crystal & symmetry & method & result \\
\hline
tetragonal LaMg2SnGe & I4mm, #107 & r2SCAN meta-GGA & unscreened intraband plasma energy 4.44 eV; minimum unscreened ħω_p over polarizations 3.42 eV; energy of the lowest plasmon mode 13.04 eV; solar absorptance of an opaque sample 45 %; visible transmittance T_vis at a film thickness of 10 nm 26 %; hyperbolic window width 0.00 eV \\
tetragonal Mg2Ir5SnB2 & P4/mbm, #127 & r2SCAN meta-GGA & real part of the dielectric constant at a wavelength of 633 nm 7.4; ε″(633 nm) 17 \\
orthorhombic Na4LiVCl8 & Cmmm, #65 & r²SCAN+U & electron DOS mass m_de 11 mₑ; N_c at 300 K 8.8e+20 per cm³; splitting between the lowest CB and the next like-spin CB 1.07 eV; energy offset to the CBM of the other spin channel 1.21 eV; effective mass (holes) 9.8 mₑ; hole DOS mass m_dh 8.4 mₑ \\
orthorhombic magnesium metasilicate (MgSiO3) & Pbcn, #60 & r2SCAN meta-GGA & energy offset between the first and second valence bands 0.00 eV \\